crystal & space group & functional & cell volume per atom [Å3/atom] \\
\hline
Li2TaNbO6 & R-3 & SevenNet-l3i5 (machine-learned potential) & 11.0 \\